{"formula": "full-Heusler LiPd2Ge", "xc": "B3LYP", "formation energy per atom [eV/atom]": -0.64}
{"formula": "LaSbS2Br2", "sg": "P21/c", "xc": "HSE", "calculated band gap [eV]": 3.16}